DFT results

r²SCAN+rVV10 predicts that the (100) facet of BMgRh₃ (Pm-3m) has a surface energy of 2.2 J m⁻².